{"compound": "In₄Al₄P₄Sb₃As", "space_group": "R3m, no. 160", "system": "(0001) plane strained biaxially by +1%", "method": "AM05", "computed VBM–CBM gap [eV]": 0.25}
{"compound": "ordered GaAs₀.₈Sb₀.₂", "space_group": "R3m, no. 160", "system": "(10-10) plane strained biaxially by -1%", "method": "GFN1-xTB (tight binding)", "strain-induced change in total energy [meV/atom]": 1.590, "mean biaxial stress (tension positive) [GPa]": -1.053}
{"compound": "NaLaAsI", "space_group": "P4/mmm, no. 123", "method": "DFT (PBE)", "formation energy from the elements [eV per atom]": -1.27}
{"compound": "CdPbSSe", "space_group": "R3m, no. 160", "system": "(10-10) plane strained biaxially by -2%", "method": "DFT (PBEsol)", "strain-induced change in total energy [meV/atom]": 6.213, "mean biaxial stress (tension positive) [GPa]": -2.015}
{"compound": "CdBeSeTe", "space_group": "P3m1, no. 156", "method": "DFT (PBE)", "ρ_calc [g cm⁻³]": 5.222, "mean nearest-neighbour (NN) spacing [Å]": 2.468, "a [Å]": 4.147, "unit-cell edge length c [Å]": 14.01, "average Be-site bond length (4 nearest neighbors) [Å]": 2.460}
{"compound": "Sr₂NbTiO₆", "space_group": "P4/mmm, no. 123", "system": "(001) plane strained biaxially by +1%", "method": "PET-OMat-S (machine-learned potential)", "volume per atom [Å³/atom]": 13.2}
{"compound": "Ga₂Al₂GeO₈", "space_group": "C2/m, no. 12", "method": "DFT (PBE)", "remark": "doubtful: it includes the strain energy of another functional's geometry", "formation energy from the elements [eV per atom]": -2.18}
{"compound": "SnMgS₂", "space_group": "P4mm, no. 99", "method": "rev-vdW-DF2", "formation energy from the elements [eV per atom]": -0.80}
{"compound": "Se₂S", "space_group": "C2, no. 5", "system": "(001) plane strained biaxially by -3%", "method": "PET-OMAD-S+D3(BJ) (machine-learned potential)", "remark": "doubtful: it relaxed to a cell whose proportions differ from the given one's by over 8%", "volume per atom [Å³/atom]": 20.5}
{"compound": "La2Mn3Ge5", "space_group": "Ibam", "method": "DFT (PBE)", "formation energy from the elements [eV per atom]": -0.44}
{"compound": "YAlO₃", "space_group": "R-3c, no. 167", "measured": "YAlO3 (perovskite, Pnma): formation enthalpy -1813.4 kJ/mol (298 K)", "method": "SevenNet-0 (machine-learned potential)", "formation energy from the elements [eV per atom]": -3.32}
{"compound": "AlGa₅Se₆", "system": "sheet, ε_biax = -1.5% in plane", "method": "HSE06@PBE", "computed direct gap E_g,dir [eV]": 3.174}